Relaxed structures from a DFT study of interstitial H near the interface of Al2SiO5 on GaN(0001)

They can include metastable forms and reference structures, such as a clean host or a free molecule. Learned potentials proposed many of the starting structures, and made any amorphous part.

A periodic cell (Al60Ga150H9N150O152Si30, charge -1), relaxed in HSE06:
551
Lattice="11.037 11.47 0 -11.92 11.47 0 0.5053 -0.5656 23.5528" pbc="T T T"
N -0.299 4.751 0.008
N -1.175 7.832 0.038
N 0.995 10.095 0.024
N -8.338 12.395 0.043
N 0.459 1.674 0.075
N 2.688 3.949 0.138
N -3.409 5.557 0.096
N -4.261 8.616 0.084
N 7.229 8.6 0.064
N -10.495 10.144 0.059
N -2.1 10.862 0.08
N 9.37 10.87 0.092
N 3.134 12.382 0.05
N 0.024 13.123 0.072
N 2.251 15.431 0.104
N -3.838 17.018 0.089
N -1.642 19.318 0.082
Ga -3.461 12.189 0.494
Ga 8.004 12.19 0.506
Ga -6.546 12.982 0.502
Ga 4.933 12.959 0.498
Ga -4.352 15.2 0.548
Ga 3.185 19.008 0.55
Ga -1.603 6.021 0.636
Ga -4.792 6.826 0.639
N 1.904 7.017 0.641
Ga -5.646 9.844 0.586
Ga 5.841 9.835 0.578
Ga 2.794 10.539 0.621
Ga -8.672 10.562 0.61
Ga 7.126 15.205 0.554
Ga -7.428 16.002 0.604
Ga 4.064 15.985 0.59
Ga 0.977 16.767 0.644
Ga -2.044 17.473 0.626
Ga -5.22 18.285 0.644
Ga -0.807 3.012 0.662
Ga 3.684 7.528 0.684
Ga 0.588 8.306 0.735
Ga -2.527 9.061 0.716
Ga -11.824 11.391 0.727
Ga -0.323 11.353 0.71
Ga -9.682 13.658 0.711
Ga 1.796 13.657 0.701
Ga -1.237 14.464 0.65
Ga 0.139 19.807 0.671
Ga -2.993 20.552 0.736
Ga 1.413 5.245 0.774
N -3.888 3.739 2.525
N -7.868 7.561 2.546
N -5.645 9.886 2.546
N 5.858 9.892 2.542
N -3.453 12.156 2.48
N 8.023 12.156 2.489
N -6.527 12.918 2.485
N 4.951 12.915 2.484
N -4.321 15.206 2.519
N -0.808 2.965 2.609
N -1.66 6.04 2.598
N -4.765 6.809 2.595
N -2.547 9.097 2.639
N -8.727 10.612 2.569
N 2.751 10.614 2.581
N -11.831 11.378 2.645
N -0.349 11.387 2.633
N -9.627 13.637 2.637
N 1.847 13.664 2.625
N -1.234 14.452 2.597
N -7.409 15.969 2.581
N 4.065 15.968 2.562
N 0.986 16.765 2.594
N -2.086 17.508 2.581
N -5.174 18.271 2.6
N 0.117 19.804 2.603
N 1.399 5.186 2.73
N 3.729 7.589 2.677
N 0.498 8.385 2.686
N -2.975 20.569 2.651
Ga 1.891 7.051 3.067
Ga -3.439 5.526 3.19
Ga -6.539 6.287 3.178
Ga 4.981 6.276 3.234
Ga -4.33 8.596 3.205
Ga 7.153 8.591 3.215
Ga -7.406 9.337 3.188
Ga 4.099 9.363 3.233
Ga -10.482 10.118 3.245
Ga -2.128 10.891 3.218
Ga 9.345 10.898 3.232
Ga -5.207 11.661 3.173
Ga 6.273 11.661 3.178
Ga -8.275 12.385 3.208
Ga 3.198 12.393 3.202
Ga 0.081 13.169 3.249
Ga -3.011 13.933 3.174
Ga 8.458 13.932 3.182
Ga -6.087 14.699 3.171
Ga 5.387 14.697 3.166
Ga 2.308 15.465 3.2
Ga -0.775 16.234 3.22
Ga -3.863 16.988 3.19
Ga 1.439 18.533 3.241
Ga -1.649 19.286 3.239
Ga 0.522 1.701 3.261
Ga 2.76 3.964 3.251
Ga -0.365 4.746 3.268
Ga -1.225 7.82 3.273
Ga 0.992 10.126 3.275
N -2.562 2.459 5.141
N -6.538 6.29 5.138
N 1.87 7.061 5.136
N -5.199 11.651 5.136
N 6.278 11.654 5.142
N -2.994 13.931 5.133
N -6.079 14.693 5.132
N 5.389 14.699 5.127
N 0.535 1.692 5.209
N 2.76 3.968 5.202
N -0.36 4.75 5.207
N -3.442 5.522 5.15
N 4.967 6.273 5.182
N -1.23 7.825 5.215
N -4.328 8.594 5.162
N 7.157 8.593 5.169
N -7.41 9.348 5.152
N 4.078 9.372 5.187
N -10.492 10.12 5.193
N 0.989 10.136 5.218
N -2.116 10.89 5.169
N 9.362 10.89 5.179
N -8.286 12.393 5.168
N 3.189 12.407 5.163
N 0.094 13.167 5.198
N 2.301 15.46 5.16
N -0.774 16.228 5.166
N -3.864 16.99 5.15
N 1.425 18.533 5.187
N -1.652 19.298 5.186
Ga 0.092 -0.091 5.834
Ga 2.311 2.198 5.826
Ga -0.799 2.969 5.803
Ga -3.885 3.735 5.769
Ga 4.52 4.498 5.796
Ga 1.435 5.284 5.761
Ga -1.675 6.034 5.795
Ga -4.775 6.8 5.767
Ga 6.719 6.798 5.784
Ga -7.837 7.566 5.8
Ga 3.629 7.561 5.766
Ga 0.568 8.327 5.797
Ga -2.56 9.102 5.802
Ga 8.924 9.099 5.798
Ga -5.652 9.866 5.789
Ga 5.834 9.869 5.806
Ga -8.724 10.615 5.825
Ga 2.755 10.627 5.836
Ga -0.352 11.382 5.836
Ga -3.437 12.158 5.792
Ga 8.037 12.159 5.799
Ga -6.526 12.922 5.782
Ga 4.949 12.925 5.781
Ga 1.867 13.679 5.809
Ga -1.233 14.446 5.787
Ga -4.318 15.203 5.768
Ga 4.068 15.979 5.772
Ga 0.991 16.741 5.796
Ga -2.099 17.505 5.78
Ga 0.113 19.812 5.83
N -3.882 3.731 7.724
N 4.509 4.504 7.745
N 1.434 5.272 7.728
N -1.658 6.036 7.734
N -4.78 6.798 7.721
N 6.714 6.799 7.732
N -7.836 7.564 7.747
N 3.646 7.563 7.729
N -5.658 9.869 7.746
N -3.425 12.159 7.744
N 8.051 12.157 7.749
N -6.537 12.929 7.731
N 4.939 12.933 7.73
N -1.225 14.449 7.739
N -4.316 15.202 7.723
N 4.06 15.982 7.726
N 0.994 16.746 7.744
N -2.087 17.509 7.723
N 0.085 -0.099 7.8
N 2.302 2.194 7.793
N -0.787 2.968 7.751
N 0.566 8.358 7.768
N -2.557 9.1 7.755
N 8.932 9.094 7.753
N 5.832 9.871 7.757
N -8.733 10.614 7.791
N 2.748 10.621 7.797
N -0.361 11.379 7.8
N 1.861 13.676 7.781
N 0.126 19.828 7.784
Ga -0.326 4.759 8.341
Ga -3.435 5.533 8.308
Ga -1.206 7.826 8.346
Ga -5.203 11.665 8.344
Ga 6.271 11.668 8.35
Ga -3.866 17.001 8.309
Ga 0.521 1.692 8.397
Ga -2.548 2.472 8.376
Ga 2.747 4.004 8.377
Ga -6.537 6.281 8.399
Ga 4.944 6.285 8.387
Ga 1.889 7.056 8.36
Ga -4.329 8.58 8.359
Ga 7.157 8.582 8.367
Ga -7.411 9.328 8.429
Ga 4.068 9.323 8.415
Ga -2.133 10.869 8.426
Ga 9.345 10.868 8.424
Ga -8.277 12.391 8.411
Ga 3.197 12.396 8.41
Ga 0.08 13.168 8.39
Ga -2.984 13.944 8.372
Ga -6.093 14.713 8.365
Ga 5.377 14.717 8.361
Ga 2.31 15.476 8.387
Ga -0.767 16.23 8.354
Ga 1.446 18.529 8.388
Ga -1.646 19.295 8.363
Ga -10.49 10.137 8.472
Ga 0.986 10.136 8.455
N -3.413 5.545 10.233
N -3.843 17.014 10.235
N -2.533 2.489 10.336
N 2.737 4.002 10.35
N -0.315 4.751 10.296
N 4.943 6.258 10.348
N 1.896 7.052 10.295
N -1.176 7.811 10.284
N -4.341 8.567 10.299
N 7.144 8.569 10.305
N -5.205 11.694 10.269
N 6.265 11.699 10.273
N -2.969 13.961 10.334
N -6.097 14.73 10.31
N 5.369 14.736 10.308
N -0.751 16.227 10.305
N 1.452 18.526 10.321
N -1.612 19.284 10.3
N 0.505 1.689 10.361
N -6.543 6.26 10.358
N -7.413 9.301 10.385
N 4.07 9.297 10.369
N -2.17 10.858 10.407
N 9.304 10.859 10.403
N -8.275 12.389 10.379
N 3.195 12.391 10.377
N 0.062 13.166 10.355
N 2.298 15.478 10.356
N -10.501 10.173 10.488
N 0.976 10.175 10.47
Ga -3.884 3.791 10.848
Ga -1.651 6.038 10.832
Ga -2.088 17.511 10.847
Ga 2.29 2.205 10.879
Ga 1.429 5.302 10.929
Ga -4.764 6.777 10.886
Ga 6.72 6.776 10.88
Ga 0.58 8.323 10.904
Ga -5.635 9.883 10.894
Ga 5.84 9.882 10.894
Ga -6.51 12.935 10.936
Ga 4.957 12.939 10.938
Ga 1.845 13.678 10.878
Ga -4.318 15.264 10.855
Ga 0.139 19.795 10.943
Ga -0.779 3.005 10.965
Ga 4.499 4.505 11.014
Ga -2.57 9.013 10.991
Ga 8.909 9.02 11.001
Ga -0.432 11.409 11.039
Ga 11.039 11.406 11.042
Ga -3.478 12.185 10.959
Ga 7.993 12.186 10.962
Ga -1.219 14.479 10.97
Ga 4.056 15.978 11.039
Ga 0.991 16.773 10.953
Ga -7.843 7.523 11.107
Ga 3.634 7.519 11.085
Ga -8.665 10.601 11.11
Ga 2.812 10.591 11.092
H -2.468 8.63 12.472
H -2.883 20.131 12.485
O -5.481 10.334 12.608
O 6.014 10.334 12.606
O 2.244 2.075 12.745
O -3.914 3.828 12.694
O -1.695 5.659 12.677
O -4.639 6.407 12.673
O 0.954 8.194 12.703
O 1.789 13.583 12.738
O -4.341 15.304 12.705
O -2.12 17.148 12.692
O -5.054 17.889 12.667
O 1.174 5.455 12.828
O -3.568 12.562 12.828
O 7.896 12.56 12.829
O -6.45 13.282 12.8
O 5.006 13.299 12.796
O 0.521 19.666 12.754
O -0.403 0.376 12.89
O -0.368 3.153 12.872
O 4.177 4.146 12.881
O 3.563 7.07 12.86
O -8.182 10.524 12.883
O 3.31 10.469 12.857
O -0.829 11.859 12.895
O -0.816 14.639 12.873
O 3.717 15.644 12.914
O 0.745 16.934 12.853
O 3.117 18.559 12.886
Al -4.798 13.737 13.416
Al 6.662 13.737 13.414
Al 0.616 1.768 13.5
Al -0.343 4.83 13.457
Al -3.291 5.43 13.487
Al 0.176 13.264 13.504
Al -0.776 16.311 13.481
Al -3.716 16.908 13.501
Al -8.043 13.707 13.585
Al 3.417 13.724 13.598
Al 2.158 6.634 13.754
Al 1.71 18.131 13.787
Al -2.408 11.665 13.879
Al 9.057 11.665 13.881
O -3.328 10.102 13.979
O 8.147 10.097 13.999
Si 0.559 8.817 14.134
Si -5.011 10.077 14.085
Si 6.463 10.08 14.091
Si 0.121 20.3 14.184
Al -5.11 7.046 14.279
Al 6.375 7.052 14.269
Si 4.304 4.76 14.402
O -0.975 8.89 14.438
O -10.125 10.206 14.448
O 1.35 10.19 14.408
Si -8.602 10.826 14.389
Si 2.874 10.809 14.351
Si 3.837 16.245 14.444
O -1.414 20.372 14.474
O -3.336 7.05 14.597
O -5.515 8.651 14.622
O 5.959 8.652 14.622
O 2.991 12.377 14.626
O -3.775 18.517 14.607
O -8.447 12.398 14.689
O 5.576 5.603 14.802
Al -2.631 8.647 14.823
Al 8.847 8.646 14.842
O 5.117 17.083 14.837
O -2.767 4.496 14.877
O -3.144 15.968 14.877
O 2.955 5.471 15.027
O 1.154 7.528 15.012
O -4.77 13.869 15.089
O 6.653 13.883 15.083
O -7.782 14.722 15.105
O 3.645 14.733 15.131
O 2.513 16.994 15.098
O 0.718 19.016 15.075
O 0.781 1.666 15.165
O -0.321 5.247 15.224
O -5.418 11.178 15.159
O 6.052 11.192 15.153
O 0.335 13.225 15.178
O -0.706 16.725 15.252
O -2.188 12.225 15.461
O 9.252 12.237 15.458
O -7.907 10.288 15.832
O 3.571 10.302 15.804
Si -1.738 4.753 16.012
Si -2.127 16.239 16.023
Al 0.092 6.747 16.364
O 8.628 9.246 16.41
O -2.852 9.277 16.381
Al -0.332 18.24 16.435
Al 1.093 0.852 16.588
Al -6.275 11.071 16.647
Al 5.194 11.112 16.641
Al 0.636 12.327 16.555
Si -5.215 13.901 16.581
Si 6.23 13.916 16.581
Al -8.219 13.801 16.676
Al 3.195 13.895 16.749
O -1.399 3.353 16.811
O 0.779 10.612 16.825
O -6.566 12.958 16.825
O 4.862 13.001 16.83
O 1.705 3.493 16.901
Al 2.756 4.961 16.873
O -10.683 10.599 16.884
O -1.795 14.862 16.855
O -2.181 17.599 16.947
O -1.779 6.098 16.954
Al -2.412 12.802 17.02
Al 9.038 12.839 17.008
O 1.341 14.994 16.969
Al 2.347 16.53 16.967
O 1.512 6.184 17.239
O -5.347 15.342 17.228
O 6.162 15.362 17.234
O -0.289 8.161 17.315
Al 2.675 10.672 17.343
O -9.198 12.453 17.305
O 2.257 12.475 17.29
Al -8.802 10.641 17.385
O 1.032 17.666 17.418
O -0.737 19.644 17.395
O 3.99 6.582 17.508
O -4.114 13.093 17.547
O 7.32 13.073 17.528
Al 0.196 3.242 17.671
O 3.97 3.824 17.702
O 6.775 6.742 17.719
Al -0.198 14.722 17.696
O 3.573 15.373 17.748
O 3.455 18.089 17.701
O -4.76 6.768 17.757
Si -3.311 9.697 17.813
Si 8.158 9.71 17.826
O -4.922 10.135 17.77
O 6.55 10.147 17.758
O -0.172 1.392 17.866
Si 0.423 9.429 17.893
O -0.606 12.866 17.87
Si -0.029 20.915 17.973
O 2.062 9.064 18.067
Al -3.035 6.711 18.244
Al 2.517 7.345 18.163
O -9.437 9.065 18.196
O -7.245 10.795 18.2
O 4.223 10.811 18.185
O -2.529 11.184 18.229
O 8.935 11.195 18.227
Al -3.446 18.213 18.227
Si 5.352 6.868 18.442
Si -6.153 6.901 18.535
Al 1.977 18.802 18.458
Al -6.417 15.526 18.586
Al 5.122 15.562 18.609
O -2.999 8.435 18.776
O 8.466 8.454 18.808
O -0.19 4.087 19.115
O 4.977 8.279 19.15
O -0.184 10.194 19.143
Al 5.429 10.018 19.187
Al -6.025 10.064 19.222
Al -1.136 11.603 19.247
Al 10.312 11.638 19.25
O -0.58 15.56 19.164
O -0.659 21.69 19.203
O -2.658 5.291 19.286
O -6.499 8.312 19.269
O -3.037 16.797 19.269
O -2.32 2.528 19.43
Al -4.384 13.219 19.409
Al 7.092 13.201 19.398
O 5.335 5.58 19.504
O -2.754 14.029 19.472
O -5.742 14.288 19.647
O 5.747 14.289 19.649
O 4.927 17.063 19.565
Si -1.712 4.075 19.675
O 2.147 6.807 19.695
Si -2.131 15.564 19.666
O -4.847 11.57 19.981
O 6.661 11.552 19.985
O 1.62 18.429 20.055
O -0.783 0.902 20.906
O -1.23 12.369 20.889
O 5.358 9.985 21.049
O -6.156 10.037 21.084
Si 2.442 6.449 21.186
O 1.415 2.625 21.347
O -1.363 3.754 21.294
O -0.014 5.954 21.259
O -2.16 7.385 21.331
O 2.926 9.08 21.265
O -10.18 11.116 21.33
O 1.27 11.073 21.321
O -4.265 13.48 21.347
O 7.217 13.464 21.348
O 0.979 14.031 21.333
O -1.775 15.289 21.295
O 1.878 16.194 21.331
O -2.532 18.769 21.326
O 2.251 4.837 21.422
O -5.17 7.516 21.384
O 6.332 7.508 21.354
O 0.177 8.66 21.401
O -8.571 9.046 21.382
O 8.037 9.835 21.357
O -3.481 9.87 21.351
O 4.161 14.081 21.427
O -7.336 14.263 21.415
Al -2.049 2.117 21.549
Al -5.837 5.884 21.53
Al 5.652 5.892 21.528
O 4.03 6.699 21.512
Si -4.756 10.819 21.491
Si 6.749 10.778 21.47
Al -2.483 13.619 21.526
Si 5.79 14.408 21.523
Si -5.688 14.46 21.514
O -5.202 15.993 21.484
O 6.22 15.956 21.516
O -0.134 17.51 21.502
Si 1.947 17.827 21.51
O 3.583 18.157 21.521
O -0.22 20.129 21.474
Al 0.418 4.291 21.641
Al -6.892 8.446 21.56
Al 4.574 8.456 21.61
Al 0.029 15.7 21.603
Al 7.917 8.124 21.719
Al -3.604 8.17 21.749
Al 0.843 1.03 21.768
Al 3.013 3.308 21.85
Si -0.647 7.305 21.811
Si 1.5 9.547 21.793
Si -9.973 9.607 21.839
Al 0.388 12.45 21.769
Al 2.606 14.674 21.813
Si -1.048 18.793 21.882
H 1.745 7.203 22.169
H -2.931 5.01 22.63
H -1.582 10.211 22.616
H 9.881 10.228 22.628
H -7.899 11.825 22.579
H 3.578 11.809 22.585
H -3.379 16.472 22.624
N 6.724 11.12 23.246
N -4.759 11.14 23.263
N -2.024 1.923 23.445
N -2.455 13.398 23.425
N -5.617 14.18 23.416
N 5.867 14.159 23.428
N 1.864 17.995 23.39
N -6.017 5.72 23.549
N 5.485 5.724 23.545
N -6.863 8.746 23.517
N 4.617 8.736 23.531
N -0.228 15.637 23.534
